{"formula": "(010)-oriented Cs1 F7 H1 I1 surface", "sg": "#2", "case": "t_film = 15.5 Å", "xc": "HSEsol+SOC", "electron affinity [eV]": 3.31}
{"formula": "Co2 Fe1 Ni1 Se6", "sg": "#146", "case": "neutral Se_i, 30-atom simulation cell", "xc": "r²SCAN", "average DOS within approximately ±0.4 eV of the Fermi level [states/eV per atom]": 0.554}
{"formula": "Br6 Pb1 Rb4", "sg": "#167", "case": "Se_Br, x_Se = 8.33%", "xc": "r²SCAN", "total spin magnetic moment of the cell [Bohr magnetons]": 1, "maximum local spin moment [Bohr magnetons]": 0.411}
{"formula": "In2 Pd1", "case": "slab cut parallel to the (111) plane, ≈7 Å thick, In → Al substitution at the outermost In sites", "xc": "HSE06", "remark": "doubtful", "average DOS within approximately ±0.2 eV of the Fermi level [states/eV per atom]": 0.337}
{"formula": "Ag3 Sr5", "sg": "#69", "case": "neutral v_Sr (4-fold site), 32-atom simulation cell", "xc": "r²SCAN", "average DOS within approximately ±0.4 eV of the Fermi level [states/eV per atom]": 0.682}
{"formula": "Al2 Hf2 Ir2 Mn1 Pt1", "sg": "#115", "xc": "HSE06", "calculated electronic band gap [eV]": 0.00}
{"formula": "C1 Zn1 Zr2", "case": "slab cut parallel to the (001) plane, ~9 Å thick, indexed on the ordered crystal's axes, outermost Zn replaced by Hg", "xc": "r²SCAN", "electron work function [eV]": 3.95}
{"formula": "Pt4 Rh1", "sg": "#87", "xc": "vdW-DF2", "cell volume per atom [Å^3/atom]": 17.0}
{"formula": "Pt3 S2 Se2 Te2", "sg": "#12", "case": "neutral Se_Te, 27-atom simulation cell", "xc": "r2SCAN+D3(BJ)", "average DOS within approximately ±0.4 eV of the Fermi level [states/eV per atom]": 0.212}
{"formula": "CaCo2Sn2", "sg": "I4/mmm", "case": "(101) surface, 7.8 Å film", "xc": "PBEsol", "surface energy γ [J/m²]": 1.25}
{"formula": "Ra2LaOsO6", "sg": "Fm-3m", "case": "(110) surface, 9.1 Å film", "xc": "HSEsol", "remark": "not the ground state", "magnetic moment per atom [μB per atom]": 0.30}
{"formula": "TaNbMoRh", "sg": "F-43m", "xc": "r²SCAN", "average DOS within approximately ±0.4 eV of the Fermi level [states/eV per atom]": 0.857}